Calculated properties

With r2SCAN+rVV10, we obtain for TlInO2 [R32] an energy of formation of -1.3 eV per atom.

Calculations on triclinic Sn$_{3}$Ti$_{4}$CaO$_{12}$ [No. 2] with DFT-r2SCAN yield an energy of formation of -2.7 eV per atom.

Calculations on monoclinic Nb$_{2}$Ta$_{2}$AlLiO$_{12}$ [No. 12] with DFT-r2SCAN yield an energy of formation of -3.0 eV per atom.

With DFT-r2SCAN, we obtain for monoclinic Al$_{2}$BeMgSi$_{2}$N$_{6}$ [No. 4] an energy of formation of -1.4 eV per atom.

Calculations on orthorhombic W$_{5}$TiGe$_{2}$ [No. 51] with DFT-r2SCAN yield an energy of formation of 0.0 eV per atom.

Calculations on hexagonal TiHfN$_{2}$ [No. 194] with DFT-r2SCAN yield an energy of formation of -1.8 eV per atom.

Calculations on tetragonal NiLaAsO [No. 129] with DFT-r2SCAN yield an energy of formation of -2.0 eV per atom.

With DFT-r2SCAN, we obtain for Na2Tb3Mg2Zr2B8 [P-3m1] an energy of formation of -0.6 eV per atom.

Calculations on monoclinic MoVCuS$_{4}$ [No. 14] with DFT-r2SCAN yield an energy of formation of -0.9 eV per atom.

With DFT-r2SCAN, we obtain for trigonal CoFe$_{2}$ [No. 164] an energy of formation of -0.2 eV per atom.

With r2SCAN+U+rVV10, we obtain for triclinic Mn$_{4}$As$_{3}$O$_{11}$H$_{5}$ [No. 2] an energy of formation of -1.5 eV per atom.

With DFT-r2SCAN, we obtain for Ti3TaC4 [C2/m] an energy of formation of -1.0 eV per atom.